Computed values

1. Sr4SnTe5 (I4/mmm), uniaxial strain ε = -1.5% along [001]: DFT (r2SCAN) mean transverse strain 0.162 %
2. NbPtAl2 (P4/mmm), +0.75% uniaxial strain along [001]: DFT (r2SCAN) mean transverse strain -0.293 %